First-principles data

We ran PW6B95-D3(BJ)//ωB97X-D3(BJ) on the gas-phase reaction Si(CH3)3(NHSi(CH3)3) + Si(NH2)4 → Si(CH3)3(NH2) + Si(CH3)3(NHSi(NH2)3) (second reactant: a molecular model of an amino group; surface modeled: silicon nitride) (remark: not checked against measurements; part of the path wasn't followed, so the barrier may be higher) and found that its transition-state enthalpy at 298 K (relative to the separated reactants, singlet path) is 110.0 kJ/mol.
When the gas-phase dissociative electron attachment e⁻ + WOF → WO⁻ + F is calculated with CCSD(T)//ωB97X-D3(BJ) (remark: not checked against measurements), the thermochemical threshold energy at 0 K is 4.80 eV.
We ran hybrid DFT (HSE06) on a W(i) center in ordered In0.125Al0.875N in Cm (an ordered alloy) (remark: a lower state may be missing; spin-orbit coupling matters here, and is left out; less sure for a partly filled d or f shell; the host's gap may be too narrow; this method missed its lab check) and found that its transition level above valence band (+4/+3) is 1.20 eV, its transition level below conduction band (+4/+3) is 3.35 eV, its transition level above valence band (+3/+2) is 2.08 eV, its transition level below conduction band (+3/+2) is 2.47 eV, its transition level above valence band (+2/+1) is 2.93 eV and its transition level below conduction band (+2/+1) is 1.62 eV.
When EtCpH adsorbed on the Co(0001) surface (EtCpH: 1-ethylcyclopentadiene) is calculated with RPBE//rev-vdW-DF2 (remark: the same calculation in rev-vdW-DF2 missed its lab check), the adsorption energy (negative if bound) is 0.15 eV and the formation energy (against CH4(g) and H2(g)) is 8.09 eV.